Calculated properties

At the r2SCAN+rVV10 shifted to the HSE06 gap level, HgGa₄As₄Se (space group R3m) shows a long-wavelength limit of the optical refractive index n∞ of 3.28, an ε_inf of 10.7, a refractive index n (λ = 589 nm) of 3.76, a long-wavelength birefringence of 0.078, a birefringence (λ = 589 nm) of 0.151 and a threshold energy for direct absorption of 1 per micrometer of 1.10 eV.

According to r2SCAN+rVV10 shifted to the HSE06 gap, InAlS2 (space group C2/m) has a long-wavelength limit of the optical refractive index n∞ of 2.74, an ε_inf of 7.53, a refractive index n (λ = 589 nm) of 2.96, a long-wavelength birefringence of 0.502, a birefringence (λ = 589 nm) of 0.527 and a threshold energy for direct absorption of 1 per micrometer of 1.55 eV.

According to r2SCAN shifted to the HSE06 gap, In(SeO₃)F (space group P1̄) has a long-wavelength limit of the optical refractive index n∞ of 1.80, an ε_inf of 3.22, a refractive index n (λ = 589 nm) of 1.83, a long-wavelength birefringence of 0.152, a birefringence (λ = 589 nm) of 0.162 and a Vd of 38.

At the r2SCAN shifted to the HSE06 gap level, TlCoZrS3 (space group P21/m) shows a long-wavelength limit of the optical refractive index n∞ of 3.01, an ε_inf of 9.05, a refractive index n (λ = 589 nm) of 3.34, a long-wavelength birefringence of 0.511, a birefringence (λ = 589 nm) of 0.490 and a threshold energy for direct absorption of 1 per micrometer of 1.19 eV.

At the r2SCAN shifted to the HSE06 gap level, K₂Be(C₂O₄)₂ (space group Pnma) shows a long-wavelength limit of the optical refractive index n∞ of 1.56, an ε_inf of 2.42, a refractive index n (λ = 589 nm) of 1.57, a long-wavelength birefringence of 0.136, a birefringence (λ = 589 nm) of 0.145 and a Vd of 53.

According to r2SCAN shifted to the HSE06 gap, Sr₂SnF₈ (space group Cm) has a long-wavelength limit of the optical refractive index n∞ of 1.51, an ε_inf of 2.29, a refractive index n (λ = 589 nm) of 1.52, a long-wavelength birefringence of 0.005, a birefringence (λ = 589 nm) of 0.005 and a Vd of 88.

At the r2SCAN shifted to the HSE06 gap level, Fr₃YF₇ (space group Cm) shows a long-wavelength limit of the optical refractive index n∞ of 1.54, an ε_inf of 2.37, a refractive index n (λ = 589 nm) of 1.57, a long-wavelength birefringence of 0.087, a birefringence (λ = 589 nm) of 0.111 and a Vd of 18.

At the r2SCAN+rVV10 shifted to the HSE06 gap level, C12H28N12O2 (space group P-1) shows a long-wavelength limit of the optical refractive index n∞ of 1.68, an ε_inf of 2.82, a refractive index n (λ = 589 nm) of 1.72, a long-wavelength birefringence of 0.320, a birefringence (λ = 589 nm) of 0.398 and a Vd of 19.

According to r2SCAN+rVV10 shifted to the HSE06 gap, Cs₃Mg₂Br₇ (space group I4/mmm) has a long-wavelength limit of the optical refractive index n∞ of 1.77, an ε_inf of 3.15, a refractive index n (λ = 589 nm) of 1.81, a long-wavelength birefringence of 0.003, a birefringence (λ = 589 nm) of 0.004 and a Vd of 35.

According to r2SCAN+rVV10 shifted to the HSE06 gap, CsGeBrF₂ (space group P2₁/m) has a long-wavelength limit of the optical refractive index n∞ of 1.74, an ε_inf of 3.04, a refractive index n (λ = 589 nm) of 1.79, a long-wavelength birefringence of 0.298, a birefringence (λ = 589 nm) of 0.365 and a Vd of 21.

At the r2SCAN shifted to the HSE06 gap level, NaCa₄F₁₀ (space group C2/m) shows a long-wavelength limit of the optical refractive index n∞ of 1.57, an ε_inf of 2.46, a refractive index n (λ = 589 nm) of 1.68, a long-wavelength birefringence of 0.374, a birefringence (λ = 589 nm) of 0.625 and a threshold energy for direct absorption of 1 per micrometer of 2.89 eV.

At the r2SCAN shifted to the HSE06 gap level, LiLaO2 (space group P21/c) shows a long-wavelength limit of the optical refractive index n∞ of 1.97, an ε_inf of 3.90, a refractive index n (λ = 589 nm) of 2.01, a long-wavelength birefringence of 0.018, a birefringence (λ = 589 nm) of 0.019 and a Vd of 38.

At the r2SCAN+rVV10 shifted to the HSE06 gap level, KGaCl4 (space group Pnna) shows a long-wavelength limit of the optical refractive index n∞ of 1.65, an ε_inf of 2.73, a refractive index n (λ = 589 nm) of 1.67, a long-wavelength birefringence of 0.008, a birefringence (λ = 589 nm) of 0.009 and a Vd of 47.

According to r2SCAN shifted to the HSE06 gap, NbO2F (space group Ima2) has a long-wavelength limit of the optical refractive index n∞ of 1.99, an ε_inf of 3.96, a refractive index n (λ = 589 nm) of 2.06, a long-wavelength birefringence of 0.315, a birefringence (λ = 589 nm) of 0.355 and a Vd of 19.

According to r2SCAN+rVV10 shifted to the HSE06 gap, RbHfH2Cl8 (space group P-1) has a long-wavelength limit of the optical refractive index n∞ of 1.81, an ε_inf of 3.27, a refractive index n (λ = 589 nm) of 2.06, a long-wavelength birefringence of 0.348, a birefringence (λ = 589 nm) of 0.851 and a threshold energy for direct absorption of 1 per micrometer of 1.96 eV.

At the r2SCAN+U shifted to the HSE06 gap level, AlTiO₃ (space group P1) shows a long-wavelength limit of the optical refractive index n∞ of 2.10, an ε_inf of 4.43, a refractive index n (λ = 589 nm) of 2.29, a long-wavelength birefringence of 0.278, a birefringence (λ = 589 nm) of 0.565 and a threshold energy for direct absorption of 1 per micrometer of 2.36 eV.